La5Al2Sn5 in #12 was studied in r²SCAN, where its elastic constant (C44) equals 36.2 GPa, its elastic constant (C55) equals 20.4 GPa, its elastic constant (C66) equals 47.8 GPa, its elastic constant (C15) equals 3.2 GPa, its elastic constant (C25) equals -11.3 GPa and its elastic constant (C35) equals 9.9 GPa. thallium niobate in #148 was studied in r2SCAN+rVV10, where its elastic constant (C11) equals 150 GPa, its elastic constant (C12) equals 79.3 GPa, its elastic constant (C13) equals 31.6 GPa, its elastic constant (C33) equals 30.5 GPa, its elastic constant (C44) equals 19.7 GPa and its elastic constant (C14) equals 6.2 GPa. Within r2SCAN+rVV10, Ba2Pt2Al in #166 (remark: elastically unstable) is found to have an elastic constant (C11) of 77.2 GPa, an elastic constant (C12) of 29.3 GPa, an elastic constant (C13) of 4.8 GPa, an elastic constant (C33) of 30.1 GPa, an elastic constant (C44) of -1.6 GPa and an elastic constant (C14) of 0.7 GPa. Ca2RhIn3 in #194 was studied in r²SCAN, where its elastic constant (C11) equals 104 GPa, its elastic constant (C12) equals 41.4 GPa, its elastic constant (C13) equals 42.4 GPa, its elastic constant (C33) equals 135 GPa and its elastic constant (C44) equals 44.1 GPa. Within r2SCAN+rVV10, Sr2AuP in P21/m is found to have an elastic constant (C11) of 83.2 GPa, an elastic constant (C12) of 29.7 GPa, an elastic constant (C13) of 27.3 GPa, an elastic constant (C22) of 71.9 GPa, an elastic constant (C23) of 41.8 GPa and an elastic constant (C33) of 82.9 GPa. CeAuIn in #189 was studied in r²SCAN, where its elastic constant (C11) equals 120 GPa, its elastic constant (C12) equals 41.4 GPa, its elastic constant (C13) equals 69.1 GPa, its elastic constant (C33) equals 111 GPa and its elastic constant (C44) equals 43.6 GPa. YSc9Zr2 in #123 was studied in r²SCAN, where its elastic constant (C11) equals 90.5 GPa, its elastic constant (C12) equals 31.3 GPa, its elastic constant (C13) equals 46.5 GPa, its elastic constant (C33) equals 78.8 GPa, its elastic constant (C44) equals 40.4 GPa and its elastic constant (C66) equals 44.5 GPa. Within r²SCAN, IrGa2Al in #63 is found to have an elastic constant (C11) of 124 GPa, an elastic constant (C12) of 142 GPa, an elastic constant (C13) of 107 GPa, an elastic constant (C22) of 256 GPa, an elastic constant (C23) of 83.6 GPa and an elastic constant (C33) of 217 GPa. Within r2SCAN+rVV10, CuScTe2 in #10 is found to have an elastic constant (C44) of 31.9 GPa, an elastic constant (C55) of 22.4 GPa, an elastic constant (C66) of 26.8 GPa, an elastic constant (C15) of 4.6 GPa, an elastic constant (C25) of 8.8 GPa and an elastic constant (C35) of -4.9 GPa. AgAu9In2 in P4/mmm was studied in r²SCAN, where its elastic constant (C11) equals 146 GPa, its elastic constant (C12) equals 126 GPa, its elastic constant (C13) equals 125 GPa, its elastic constant (C33) equals 142 GPa, its elastic constant (C44) equals 19.9 GPa and its elastic constant (C66) equals 19.5 GPa. C8H8B2F4 in #14 was studied in r2SCAN+rVV10, where its elastic constant (C11) equals 16.6 GPa, its elastic constant (C12) equals 12.9 GPa, its elastic constant (C13) equals 10.9 GPa, its elastic constant (C22) equals 17.6 GPa, its elastic constant (C23) equals 10.3 GPa and its elastic constant (C33) equals 18.8 GPa. PrPdSi in P21/c was studied in r²SCAN, where its elastic constant (C46) equals 2.6 GPa. Pd2AuF8 in #12 was studied in r²SCAN, where its elastic constant (C11) equals 50.5 GPa, its elastic constant (C12) equals 22.3 GPa, its elastic constant (C13) equals 19.2 GPa, its elastic constant (C22) equals 122 GPa, its elastic constant (C23) equals 26.3 GPa and its elastic constant (C33) equals 110 GPa. Ca2InRhO6 in #14 was studied in r²SCAN, where its elastic constant (C11) equals 225 GPa, its elastic constant (C12) equals 125 GPa, its elastic constant (C13) equals 107 GPa, its elastic constant (C22) equals 264 GPa, its elastic constant (C23) equals 109 GPa and its elastic constant (C33) equals 252 GPa. Fe2ZrGa in #51 was studied in r²SCAN, where its elastic constant (C11) equals 206 GPa, its elastic constant (C12) equals 96.1 GPa, its elastic constant (C13) equals 63.9 GPa, its elastic constant (C22) equals 236 GPa, its elastic constant (C23) equals 95.9 GPa and its elastic constant (C33) equals 208 GPa. Within r²SCAN, indium antimonate in #14 is found to have an elastic constant (C46) of -47.7 GPa.